DFT results

Crystal	Case	Theory	Remark	Result
reaction PhMe* + O* → cyclo[C(CH2)CHCHCHCHCH]* + OH* on Mo(110)	-	rev-vdW-DF2	this method missed its lab check	transition-state energy relative to the separately adsorbed reactants 1.17 eV
bare Mo(110) versus amorphous HfO2 with 6.7 OH per nm²	initial uptake of MoO2Cl2 after the inhibitor butanal (100 Pa; a full layer wherever it stays), precursor at 10 Pa	transition-state theory on optB88-vdW//r2SCAN+rVV10 (no better than guessing on published processes)	r2SCAN+rVV10 missed its lab check on sticking probabilities; first steps on ideal surfaces, not a film's selectivity; one patch of a glass that a learned potential made; the limits are for a further step that takes 1 s or no time; this approach missed its lab check on selectivity; uptake on HfO2 is rough; uptake on Mo(110) is rough	lower limit of log10 of the uptake-rate ratio Mo(110)/HfO<sub>2</sub> at 550 °C -11.2; upper bound of log_10(r_Mo(110)/r_HfO<sub>2</sub>), r = uptake rate, at 550 °C -9.0